Computed values

compound, symmetry, case, theory, remark, result
W diffusing along the Σ11 (113)[1-10] STGB of fcc Rh, -, -, RPBE, the same calculation in r2SCAN missed its lab check, migration barrier of the pair of substitutional W and a vacancy on Rh sites (along [1-10]) 1.09 eV; migration barrier of the pair of substitutional W and a vacancy on Rh sites (along [33-2]) 2.01 eV
shorted MFM stack of RuAl(110)/o-Hf0.5Zr0.5O2(001) (Pca21)/RuAl(110), -, "8 cation planes thick, ordered alloy, CsCl-type RuAl strained to fit the film, abrupt single-domain model, polarization counted from cubic fluorite, with 1/2 O removed and 1/2 N added for each outermost cation at its top interface, polarized away from the top interface", PBEsol on r²SCAN+rVV10 geometries, not checked against measurements; includes any change in the interface's reconstruction, "energy change from the stoichiometric interface (relative to O2 and N2 at 0 K, uncorrected) 2.30 eV per O replaced"
gas-phase dissociative ionization e⁻ + MgCp(NHtBu) → Mg(NHtBu)⁺ (rearranged) + Cp + 2 e⁻, -, -, ωB97M-V//ωB97X-D3(BJ), not checked against measurements, thermochemical threshold energy at 0 K 10.18 eV
"ZnEt2 adsorbed on GaAs(100)-(2×2), ending in As-S pairs", -, "coverage 0.78 per nm², intact", r²SCAN+rVV10, "not checked against measurements; at best metastable, as a reacted form is lower in r2SCAN+rVV10", adsorption energy (negative if bound) -0.85 eV
SiHI2 on Ni/Si-terminated NiSi(111) with 2.6 preadsorbed PF3 per nm², -, 1.16 nm² cell, rev-vdW-DF2, an adsorbed state may be short-lived, shortest bond from adsorbate Si to surface Si 2.35 Å; shortest bond from adsorbate I to surface Si 2.92 Å; longest I-Si bond length within the adsorbate 2.60 Å; Si-H bond length within the adsorbate 1.49 Å
gas-phase reaction Co(Me-amd)2 → CoH(Me-amd) + CH3NC(CH3)NCH2, -, "Me-amd: N,N'-dimethylacetamidinate", transition-state theory on PBE0-D3(BJ)//ωB97M-V with Lindemann falloff, "the same calculation in ωB97M-V missed its lab check on main-group rates; the saddle lies below the separated products; a ground state's spin is unsure; a bond opens before this saddle, over an unknown barrier", "log10 of an upper bound on the rate constant in s⁻¹ (300 °C, in 100 Pa of N2) -4.4"
the gas-phase abstraction Si(OCH3)4 + OH → Si(OCH2)(OCH3)3 + H2O, -, -, transition-state theory with Eckart tunneling on r²SCAN-D4//ωB97X-D3(BJ), "overstated, as the saddle lies below the reactants", "log10 of the rate constant in cm³ molecule⁻¹ s⁻¹ (100 °C, high-pressure limit) -9.3; log10 of the rate constant in cm³ molecule⁻¹ s⁻¹ (200 °C, high-pressure limit) -9.3; log10 of the rate constant in cm³ molecule⁻¹ s⁻¹ (300 °C, high-pressure limit) -9.5; log10 of the rate constant in cm³ molecule⁻¹ s⁻¹ (400 °C, high-pressure limit) -9.8"
gaseous GaCl2Br, -, name: bromodichlorogallium, binary-encounter-Bethe (BEB) theory on G0W0 levels//ωB97X-D3(BJ), not checked against measurements, total electron-impact ionization cross section at 12 eV 0.112 Å²; total electron-impact ionization cross section at 15 eV 1.94 Å²; total electron-impact ionization cross section at 20 eV 5.30 Å²; total electron-impact ionization cross section at 30 eV 9.44 Å²; total electron-impact ionization cross section at 50 eV 12.5 Å²; total electron-impact ionization cross section at 70 eV 13.0 Å²
HCN adsorbate on Al/Cu-terminated θ-phase CuAl2(101), -, -, r²SCAN+rVV10//rev-vdW-DF2, the same calculation in rev-vdW-DF2 missed its lab check, "adsorption energy (negative if bound) -1.55 eV; formation energy (against CH4(g), NH3(g) and H2(g)) 2.04 eV"
gas-phase ligand-exchange reaction TiF4 + GeH4 → TiHF3 + GeH3F, -, -, r²SCAN-D4//ωB97X-D3(BJ), not checked against measurements; the saddle lies below the separated products, "activation enthalpy at 298 K (from separated reactants, singlet path) 133.9 kJ/mol"
"substrate-free HfO2 film 6 cation layers thick, cut parallel to the (001) plane of the monoclinic P21/c crystal", -, "2×1 cell, bare, doped with 2 In for Hf and 1 O vacancy per 53 Å² cell, dopants in the outermost cation layer", r²SCAN on r²SCAN+rVV10 geometries, not checked against measurements, solution energy (taking up bixbyite In2O3 and giving off monoclinic HfO2) 0.033 eV per In; change on doping in the vacuum-level step (face near the dopants minus far face) -0.08 eV
Ir, Fm-3m, Be on Ir's site, r2SCAN, not checked against measurements, solution energy (against bulk Be) -0.28 eV
aqueous-phase reaction of F⁻/NH4⁺ with the low-k OSG model cluster Si(OH)F2–CH3 that breaks the Si–C bond, -, "3 further explicit waters, etchant at 1 mol/L, its parts already together, associative path", r²SCAN-D4/SMD//B3LYP-D4, this method missed its lab check; the change with temperature is unreliable, "log10 of the Eyring rate per bond in s⁻¹ (80 °C, 1 mol/L of preassociated etchant) -8.7"
Pca2₁ HfO2 with Sc on 12.5% and W on 6.25% of the cation sites, -, "stress-free, one quasi-random Hf26Sc4W2O64 cell, uniform polarization reversal with the polar and spacer layers swapping roles", r²SCAN+rVV10, -, mean travel of the anions relative to the cations 0.531 Å; effective charge of an anion over its travel -1.94 e
adsorbed NbCl5 on the silicon-terminated (10-12) surface of NbSi2 already bearing 6.5 CH3 per square nanometer, -, 1.53 nm² cell, rev-vdW-DF2, "the surface itself rearranges; includes a transfer of charge that depends on the cell, and is probably overstated; may include a further rebuilding of the surface", net Bader charge on the adsorbate -0.51 e; work function change on adsorption 1.10 eV; highest harmonic wavenumber of the adsorbate 425 cm-1
gaseous Mg(thd), -, "name: (2,2,6,6-tetramethyl-3,5-heptanedionato)magnesium", binary-encounter-Bethe (BEB) theory on G0W0 levels//ωB97X-D3(BJ), not checked against measurements, electron energy at the peak of the ionization cross section 72 eV